Calculated properties

formula, case, functional, remark, shortest bond from adsorbate N to surface La [Å], shortest bond from adsorbate Sn to surface O [Å], "shortest hydrogen bond (O-H···N, from the surface's H to the acceptor) [Å]", largest change in Sn-N bond length on adsorption [Å], largest change in C-N bond length on adsorption [Å], largest change in C-H bond length on adsorption [Å]
"Sn(NMe2)4 adsorbed on hydroxylated hexagonal La2O3(0001), with 10.0 OH per nm²", molecularly adsorbed at 0.83 per nm², r2SCAN+rVV10, "one of several forms of this termination; the surface is metastable, as it has a lower form; a bond of the surface opens", 2.82, 2.22, 1.91, 0.159, -0.019, 0.012